First-principles data

cluster of 2 Sb atoms on Al(111) (minimum-energy configuration found, non-reacted with the surface) was studied in PBEsol (remark: the same calculation in r2SCAN+rVV10 missed its lab check), where its binding energy per atom against isolated adatoms (positive if bound) equals -0.13 eV, its energy to detach one atom as an isolated adatom equals -0.25 eV and its binding energy per atom against free atoms (positive if bound) equals 3.44 eV. Zn5 cluster adsorbed on clean GaAs(110) (minimum-energy configuration found, non-reacted with the surface) was studied in r²SCAN+rVV10 (remark: this method missed its lab check; the flat form isn't level), where its binding energy per atom against isolated adatoms (positive if bound) equals 0.05 eV, its energy per atom relative to the bulk metal equals 0.62 eV, its binding energy per atom against free atoms (positive if bound) equals 1.07 eV and its energy to split into adsorbed clusters of 3 and 2 atoms equals 0.19 eV. Within r²SCAN+rVV10, an adsorbed Bi_3 cluster on the clean (001) surface of C54-type TiSi2 (most stable structure found, including reactions with the surface) (remark: this method missed its lab check; it reacts with the surface, and a lower structure may well be missing; the thin slab distorts; the surface is metastable, as it has a lower form) is found to have a binding energy per atom against isolated adatoms (positive if bound) of -0.31 eV and a binding energy per atom against free atoms (positive if bound) of 3.35 eV. Within RPBE, Ag3 cluster adsorbed on clean RuO2(110) (minimum-energy configuration found, non-reacted with the surface) (remark: the same calculation in r2SCAN+rVV10 missed its lab check; the slab's magnetism may be an artefact) is found to have a binding energy per atom against isolated adatoms (positive if bound) of 0.56 eV, an energy to detach one atom as an isolated adatom of 0.80 eV, an energy per atom relative to the bulk metal of 0.46 eV and a binding energy per atom against free atoms (positive if bound) of 1.56 eV. Within PBEsol, the clean Ta-terminated θ-TaN(0001) surface with an adsorbed Sb_4 cluster (minimum-energy configuration found, non-reacted with the surface) (remark: the same calculation in r2SCAN+rVV10 missed its lab check; a much lower form may have been missed; a larger cell may hold a lower, longer shape; the heaped form may be barely stable, or a saddle) is found to have a binding energy per atom against isolated adatoms (positive if bound) of -0.11 eV, an energy to detach one atom as an isolated adatom of -0.09 eV, a binding energy per atom against free atoms (positive if bound) of 5.19 eV and an energy to split into adsorbed clusters of 2 and 2 atoms of 0.32 eV. a 2-atom Re cluster on bare tetragonal W2N(001), of the β-Mo2N type (lowest form found, including any reaction with the surface) was studied in RPBE (remark: the same calculation in r2SCAN+rVV10 missed its lab check; it reacts with the surface, and a lower structure may well be missing; the surface is metastable, as it has a lower form), where its binding energy per atom against isolated adatoms (positive if bound) equals 0.09 eV, its energy per atom relative to the bulk metal equals 0.52 eV and its binding energy per atom against free atoms (positive if bound) equals 6.53 eV. 4-atom Sn cluster on clean Ge(100), p(2×2) asymmetric-dimer reconstruction (minimum-energy configuration found, non-reacted with the surface) was studied in rev-vdW-DF2 (remark: the same calculation in r2SCAN+rVV10 missed its lab check; the flat form isn't level), where its binding energy per atom against isolated adatoms (positive if bound) equals 0.33 eV, its energy to detach one atom as an isolated adatom equals 0.37 eV and its energy to split into adsorbed clusters of 2 and 2 atoms equals 0.25 eV. Within r²SCAN+rVV10, Sb_6/β-Si3N4(0001) (bare surface) (minimum-energy configuration found, non-reacted with the surface) (remark: this method missed its lab check; a larger cell may hold a lower, longer shape; the surface is metastable, as it has a lower form; the flat form isn't level) is found to have a binding energy per atom against isolated adatoms (positive if bound) of 0.56 eV, an energy to detach one atom as an isolated adatom of 0.33 eV, a binding energy per atom against free atoms (positive if bound) of 3.63 eV and an energy to split into adsorbed clusters of 4 and 2 atoms of -1.60 eV. a 4-atom Re cluster on bare RuAl(110) (lowest form found, unreacted with the surface) was studied in r²SCAN+rVV10 (remark: this method missed its lab check; the program warned about an electronic state; the slab's magnetism may be an artefact), where its binding energy per atom against isolated adatoms (positive if bound) equals 0.74 eV, its energy to detach one atom as an isolated adatom equals 1.61 eV, its energy per atom relative to the bulk metal equals 1.59 eV, its binding energy per atom against free atoms (positive if bound) equals 6.37 eV and its energy to split into adsorbed clusters of 2 and 2 atoms equals 1.49 eV. Within r²SCAN+rVV10, a 4-atom Re cluster on Ta(110) (lowest form found, unreacted with the surface) (remark: this method missed its lab check; the program warned about an electronic state) is found to have a binding energy per atom against isolated adatoms (positive if bound) of 0.15 eV, an energy to detach one atom as an isolated adatom of 0.43 eV, an energy per atom relative to the bulk metal of 0.81 eV, a binding energy per atom against free atoms (positive if bound) of 7.15 eV and an energy to split into adsorbed clusters of 2 and 2 atoms of 0.89 eV. Within PBEsol, Nb3 cluster adsorbed on clean GaN(10-10) (minimum-energy configuration found, non-reacted with the surface) (remark: the same calculation in r2SCAN+rVV10 missed its lab check; the intact adatom is only metastable; the flat form isn't level) is found to have a binding energy per atom against isolated adatoms (positive if bound) of 0.44 eV. Within PBEsol, Fe3 cluster adsorbed on clean MgO(100) (minimum-energy configuration found, non-reacted with the surface) (remark: the same calculation in r2SCAN+rVV10 missed its lab check; a cluster changed between flat and heaped in this method; its magnetic state differs between methods; the flat form isn't level) is found to have a binding energy per atom against isolated adatoms (positive if bound) of 1.25 eV, an energy to detach one atom as an isolated adatom of 1.97 eV, an energy per atom relative to the bulk metal of 2.73 eV and a binding energy per atom against free atoms (positive if bound) of 2.93 eV. Within r²SCAN+rVV10, a 3-atom Co cluster on α-cristobalite SiO2(101) with 2.4 OSiMe3 and 2.4 OH per nm² (lowest form found, unreacted with the surface) (remark: this method missed its lab check; may include a change of the surface itself; an atom lies within the surface; rests on an intact structure that is metastable against reacting with the surface; the flat form isn't level) is found to have a binding energy per atom against isolated adatoms (positive if bound) of 1.23 eV, an energy to detach one atom as an isolated adatom of 1.82 eV and a binding energy per atom against free atoms (positive if bound) of 2.03 eV. a 4-atom Mn cluster on bare Si(100), with buckled dimers (p(2×2)) (lowest form found, unreacted with the surface) was studied in r²SCAN+rVV10 (remark: this method missed its lab check; the intact adatom is only metastable; its magnetic state differs between methods; the flat form isn't level), where its binding energy per atom against isolated adatoms (positive if bound) equals 0.16 eV. Within PBEsol, Mg_4/1T-PtSe2 (monolayer) (minimum-energy configuration found, non-reacted with the surface) (remark: the same calculation in r2SCAN+rVV10 missed its lab check; rests on an intact structure that is metastable against reacting with the surface; the flat form isn't level) is found to have a binding energy per atom against isolated adatoms (positive if bound) of 0.14 eV, an energy to detach one atom as an isolated adatom of 0.27 eV, an energy per atom relative to the bulk metal of 0.62 eV, a binding energy per atom against free atoms (positive if bound) of 1.10 eV and an energy to split into adsorbed clusters of 2 and 2 atoms of 0.57 eV. the Au_2 cluster supported on bare rutile TiO2(110) (minimum-energy configuration found, non-reacted with the surface) was studied in rev-vdW-DF2 (remark: the same calculation in r2SCAN+rVV10 missed its lab check; depends on the slab's thickness), where its binding energy per atom against isolated adatoms (positive if bound) equals 1.25 eV, its energy to detach one atom as an isolated adatom equals 2.50 eV, its energy per atom relative to the bulk metal equals 1.36 eV and its binding energy per atom against free atoms (positive if bound) equals 2.01 eV. a 4-atom Pd cluster on a free monolayer of MoS2, with one top S in 16 missing (lowest form found, unreacted with the surface) was studied in PBEsol (remark: the same calculation in r2SCAN+rVV10 missed its lab check; each separated part has a vacancy of its own; the flat form isn't level), where its binding energy per atom against isolated adatoms (positive if bound) equals -1.12 eV, its energy to detach one atom as an isolated adatom equals -1.25 eV and its energy to split into adsorbed clusters of 2 and 2 atoms equals -1.01 eV. Within r²SCAN+rVV10, niobium cluster (n = 5) on a graphene support (minimum-energy configuration found, non-reacted with the surface) (remark: this method missed its lab check) is found to have a binding energy per atom against isolated adatoms (positive if bound) of 2.74 eV, an energy to detach one atom as an isolated adatom of 3.92 eV, an energy per atom relative to the bulk metal of 2.72 eV, a binding energy per atom against free atoms (positive if bound) of 4.04 eV and an energy to split into adsorbed clusters of 3 and 2 atoms of 4.69 eV. Within r²SCAN+rVV10, Re3 cluster adsorbed on monolayer WS2 (minimum-energy configuration found, non-reacted with the surface) (remark: this method missed its lab check; the intact adatom is only metastable; rests on an intact structure that is metastable against reacting with the surface) is found to have a binding energy per atom against isolated adatoms (positive if bound) of 2.43 eV and an energy to detach one atom as an isolated adatom of 3.95 eV. Within PBEsol, a 4-atom Sb cluster on monolayer 1T-HfS2 (lowest form found, unreacted with the surface) (remark: the same calculation in r2SCAN+rVV10 missed its lab check; a cluster changed between flat and heaped in this method; the flat form isn't level) is found to have a binding energy per atom against isolated adatoms (positive if bound) of 1.67 eV, an energy to detach one atom as an isolated adatom of 2.40 eV, a binding energy per atom against free atoms (positive if bound) of 2.69 eV and an energy to split into adsorbed clusters of 2 and 2 atoms of 3.18 eV. a cluster of 4 antimony atoms on the tungsten (110) surface with half a monolayer of oxygen ordered (2×1) in threefold hollow sites (minimum-energy configuration found, non-reacted with the surface) was studied in PBEsol (remark: the same calculation in r2SCAN+rVV10 missed its lab check; a larger cell may hold a lower, longer shape; the flat form isn't level), where its binding energy per atom against isolated adatoms (positive if bound) equals -0.36 eV, its energy to detach one atom as an isolated adatom equals -1.35 eV, its binding energy per atom against free atoms (positive if bound) equals 3.34 eV and its energy to split into adsorbed clusters of 2 and 2 atoms equals -1.27 eV. a 2-atom Nb cluster on bare α-Al2O3(0001) (lowest form found, unreacted with the surface) was studied in PBEsol (remark: the same calculation in r2SCAN+rVV10 missed its lab check), where its binding energy per atom against isolated adatoms (positive if bound) equals 0.99 eV, its energy to detach one atom as an isolated adatom equals 1.99 eV and its energy per atom relative to the bulk metal equals 3.21 eV. Within HSE06+D3(BJ)//r²SCAN+rVV10, a cluster of 2 Ru atoms on the bare monoclinic WO3(001) surface (minimum-energy configuration found, non-reacted with the surface) (remark: the same calculation in r2SCAN+rVV10 missed its lab check; an atom lies within the surface) is found to have a binding energy per atom against isolated adatoms (positive if bound) of 0.11 eV, an energy to detach one atom as an isolated adatom of 0.23 eV and a binding energy per atom against free atoms (positive if bound) of 3.02 eV. Within r²SCAN+rVV10, cluster of 5 Nb atoms on Ir(111) (minimum-energy configuration found, non-reacted with the surface) (remark: this method missed its lab check) is found to have a binding energy per atom against isolated adatoms (positive if bound) of -0.34 eV, an energy to detach one atom as an isolated adatom of -0.28 eV, an energy per atom relative to the bulk metal of 0.02 eV, a binding energy per atom against free atoms (positive if bound) of 6.74 eV and an energy to split into adsorbed clusters of 3 and 2 atoms of -0.12 eV. In2 cluster adsorbed on clean InP(110) (minimum-energy configuration found, non-reacted with the surface) was studied in rev-vdW-DF2 (remark: the same calculation in r2SCAN+rVV10 missed its lab check; the flat form isn't level), where its binding energy per atom against isolated adatoms (positive if bound) equals 0.11 eV, its energy to detach one atom as an isolated adatom equals 0.21 eV and its binding energy per atom against free atoms (positive if bound) equals 2.08 eV. Within PBEsol, a cluster of 6 bismuth atoms on the molybdenum (110) surface with half a monolayer of oxygen ordered (2×1) in threefold hollow sites (minimum-energy configuration found, non-reacted with the surface) (remark: the same calculation in r2SCAN+rVV10 missed its lab check; a larger cell may hold a lower, longer shape; the flat form isn't level) is found to have a binding energy per atom against isolated adatoms (positive if bound) of -0.13 eV, a binding energy per atom against free atoms (positive if bound) of 3.14 eV, an energy to split into adsorbed clusters of 4 and 2 atoms of 0.01 eV and an energy to split into adsorbed clusters of 3 and 3 atoms of -0.63 eV. Within r²SCAN+rVV10, Ta6 cluster adsorbed on monolayer MoTe2 (minimum-energy configuration found, non-reacted with the surface) (remark: this method missed its lab check; rests on an intact structure that is metastable against reacting with the surface; the program warned about an electronic state) is found to have a binding energy per atom against isolated adatoms (positive if bound) of 3.03 eV, an energy to detach one atom as an isolated adatom of 4.15 eV and an energy to split into adsorbed clusters of 3 and 3 atoms of 5.95 eV. Within r²SCAN+rVV10, Fe_6 cluster on the hydroxylated (-111) surface of monoclinic HfO2 with 2.3 nm⁻² terminal OH and 2.3 nm⁻² bridging OH (minimum-energy configuration found, non-reacted with the surface) (remark: this method missed its lab check; rests on an intact structure that is metastable against reacting with the surface) is found to have a binding energy per atom against isolated adatoms (positive if bound) of 1.01 eV, an energy to detach one atom as an isolated adatom of 1.45 eV, an energy per atom relative to the bulk metal of 1.78 eV, a binding energy per atom against free atoms (positive if bound) of 3.10 eV, an energy to split into adsorbed clusters of 4 and 2 atoms of 2.31 eV and an energy to split into adsorbed clusters of 3 and 3 atoms of 2.26 eV. Within PBEsol, the Fe_2 cluster on the clean wurtzite ZnO(10-10) surface (minimum-energy configuration found, non-reacted with the surface) (remark: the same calculation in r2SCAN+rVV10 missed its lab check; rests on an intact structure that is metastable against reacting with the surface) is found to have a binding energy per atom against isolated adatoms (positive if bound) of 0.70 eV, an energy to detach one atom as an isolated adatom of 1.40 eV, an energy per atom relative to the bulk metal of 2.40 eV and a binding energy per atom against free atoms (positive if bound) of 3.26 eV. a 3-atom Pd cluster on TiN(111), with a full layer of O in the places of the next N (lowest form found, unreacted with the surface) was studied in RPBE (remark: the same calculation in r2SCAN+rVV10 missed its lab check; an idealized termination), where its binding energy per atom against isolated adatoms (positive if bound) equals 0.41 eV, its energy to detach one atom as an isolated adatom equals 0.97 eV and its binding energy per atom against free atoms (positive if bound) equals 1.26 eV. Pd_4/1T-SnS2 (monolayer) (minimum-energy configuration found, non-reacted with the surface) was studied in PBEsol (remark: the same calculation in r2SCAN+rVV10 missed its lab check; rests on an intact structure that is metastable against reacting with the surface; the flat form isn't level), where its binding energy per atom against isolated adatoms (positive if bound) equals -0.28 eV, its energy to detach one atom as an isolated adatom equals -0.25 eV, its energy per atom relative to the bulk metal equals 0.84 eV, its binding energy per atom against free atoms (positive if bound) equals 3.60 eV and its energy to split into adsorbed clusters of 2 and 2 atoms equals 0.17 eV. Within r²SCAN+rVV10, a 2-atom Sn cluster on bare TiC(100) (lowest form found, unreacted with the surface) (remark: this method missed its lab check) is found to have a binding energy per atom against isolated adatoms (positive if bound) of 0.67 eV, an energy to detach one atom as an isolated adatom of 1.35 eV and a binding energy per atom against free atoms (positive if bound) of 3.54 eV.